First-principles data

formula; symmetry; system; method; remark; result
Co; P6₃/mmc, #194; randomly placed interstitial O atoms, 6.2 for every 100 sites of the host lattice, starting from ferromagnetic order; DFT (PBEsol); -; "average magnitude of the atomic magnetic moments 1.52 Bohr magnetons; maximum absolute atomic magnetic moment 1.74 Bohr magnetons"
transition state for gas-phase oxidative addition of Si₂H₆ to Co(CH₂CHCH₂)(CO)₂ to give Co(CH₂CHCH₂)(SiH₃)₂(CO)₂; -; on the singlet potential energy surface; ωB97X-D3(BJ); -; "magnitude of the imaginary vibrational frequency 184 cm-1; Hirshfeld group charge Q of the atoms originating from the first reactant 0.04 e"
lithium–sodium neutral-atom pair in isolation; -; state: lowest found, energy reference: free atoms; scalar-relativistic CCSD(T); not checked against measurements; "interaction potential at an internuclear distance of 1.2 Å 5.412 eV; interaction potential at an internuclear distance of 1.3 Å 3.877 eV; interaction potential at an internuclear distance of 1.4 Å 2.835 eV; interaction potential at an internuclear distance of 1.5 Å 2.079 eV; interaction potential at an internuclear distance of 1.6 Å 1.496 eV; interaction potential at an internuclear distance of 1.8 Å 0.632 eV"
dissociation of an isolated Si(SiH₃)F molecule into Si(SiH₃) and F⁻ upon capture of a free electron; -; -; r2SCAN-D4//ωB97X-D3(BJ); not checked against measurements; thermochemical threshold at 0 K 2.58 eV
MoO2I adsorbed on Mo(110) precovered with 6.2 O per nm²; -; 1.12 nm² cell; rev-vdW-DF2; "this method missed its lab check on clean surfaces; the layer rearranges into a higher form than its reference, and a lower one may exist"; surface binding energy of the adsorbate, E_b (negative if bound) -4.71 eV
reaction CuCl* + Al* → AlCl* + Cu* on Al-terminated θ-CuAl2(001) precovered with 15.7 Al per nm²; -; cell cross-section 1.46 nm^2; optB88-vdW//rev-vdW-DF2; "the same calculation in rev-vdW-DF2 missed its lab check on clean surfaces' barriers; the surface itself rearranges; an adsorbed state may be short-lived; it may split as it lands; the barrier may be too low, as DFT didn't follow the whole path; only an estimate, as no saddle converged"; activation energy relative to the separately adsorbed reactants 0.41 eV
CHCHC adsorbed on the Ir(111) surface; -; -; RPBE//rev-vdW-DF2; the same calculation in rev-vdW-DF2 missed its lab check; E_form using CH₄ gas and H₂ gas as references 4.02 eV
amorphous indium gallium oxide with an atomic In:Ga ratio of 1:2; -; "O atom (bonded to 2 In and 1 Ga; to 1 In and 2 Ga without the defect; 2.31 Å from the defect) at interstitial H (charge -1; as a hydroxyl; nearest metals Ga at 2.5 Å, In at 2.6 Å, Ga at 2.6 Å, In at 2.8 Å and Ga at 2.9 Å)"; LAK on r2SCAN geometries; "such values missed their lab check; a learned potential made the glass; metals trap two of the electrons, and in HSE06 such forms are almost never as stable as charge +1; includes a lasting rearrangement of the glass"; C_Q (e²qQ/h) of ¹⁷O 6.18 MHz